{"compound": "zinc-blende GaAs", "space_group": "F-43m", "system": "interstitial C, net spin 1 μB at charge +1 and 2 μB at charge 0, in a metastable form at charge +1", "method": "HISS + one-dimensional multiphonon theory with HSE06 coupling", "remark": "the spin is unsure; such values missed their lab check badly, and real capture can be far faster", "σp (direct multiphonon, 300 K, q = 0) [cm²]": 6.2e-15}
{"compound": "4H-silicon carbide", "system": "C self-interstitial next to a C self-interstitial, net spin 1 μB at charge +1 and 0 μB at charge 0", "method": "DD-r2SCAN + one-dimensional multiphonon theory with HSE06 coupling", "remark": "other routes probably dominate; such values missed their lab check badly, and real capture can be far faster", "direct non-radiative multiphonon capture cross-section for electrons at 300 K, defect initially in charge state +1 [cm²]": 7.7e-24}
{"compound": "tetragonal zirconium silicate (ZrSiO₄)", "space_group": "I4₁/amd, No. 141", "system": "Si-site vacancy, net spin 1 μB at charge -1 and 0 μB at charge -2, in a metastable form at charge -1", "method": "DD-r2SCAN + one-dimensional multiphonon theory with HSE06 coupling", "remark": "one charge is never the lowest (negative U); from an extrapolated curve; other routes probably dominate; depends on where the coupling is taken; such values missed their lab check badly, and real capture can be far faster", "σp (direct multiphonon, 300 K, q = -2) [cm²]": 3.5e-19}
{"compound": "wurtzite GaN", "space_group": "P63mc", "system": "As on N's site next to As on N's site, net spin 0 μB at charge +2 and 1 μB at charge +1", "method": "HISS + one-dimensional multiphonon theory with HSE06 coupling", "remark": "depends on where the coupling is taken; such values missed their lab check badly, and real capture can be far faster", "σp (direct multiphonon, 300 K, q = +1) [cm²]": 2.5e-17}
{"compound": "aluminum arsenide (AlAs)", "system": "As-site vacancy, net spin 1 μB at charge 0 and 0 μB at charge -1", "method": "HISS + one-dimensional multiphonon theory with HSE06 coupling", "remark": "one charge is never the lowest (negative U); from an extrapolated curve; other routes probably dominate; such values missed their lab check badly, and real capture can be far faster", "σp (direct multiphonon, 300 K, q = -1) [cm²]": 5.1e-22}
{"compound": "aluminum nitride (AlN)", "system": "Al-site Os, net spin 1 μB at charge 0 and 2 μB at charge -1", "method": "DD-r2SCAN + one-dimensional multiphonon theory with HSE06 coupling", "remark": "such values missed their lab check badly, and real capture can be far faster", "direct non-radiative multiphonon capture cross-section for electrons at 300 K, defect initially in charge state 0 [cm²]": 6.4e-23}
{"compound": "rutile TiO2", "space_group": "P42/mnm", "system": "Pd on Ti's site, net spin 0 μB at charge 0 and 1 μB at charge -1", "method": "HISS + one-dimensional multiphonon theory with HSE06 coupling", "remark": "depends on the cell's size; the host also self-traps holes; other routes probably dominate; such values missed their lab check badly, and real capture can be far faster", "σp (direct multiphonon, 300 K, q = -1) [cm²]": 3.1e-21}
{"compound": "zinc oxide (ZnO)", "system": "Zn-site Ir, net spin 0 μB at charge +3 and 1 μB at charge +2", "method": "HSE06 + one-dimensional multiphonon theory", "remark": "the repulsion is overstated; such values missed their lab check badly, and real capture can be far faster", "σp (direct multiphonon, 300 K, q = +2) [cm²]": 2e-20, "σp (direct multiphonon, 150 K, q = +2) [cm²]": 4.1e-22, "σp (direct multiphonon, 450 K, q = +2) [cm²]": 1.2e-19, "direct multiphonon rate coefficient for hole capture at T = 300 K into the defect with initial charge q = +2 [cm³/s]": 1.8e-13, "Ea(σp) near 300 K, q = +2 before capture [eV]": 0.13}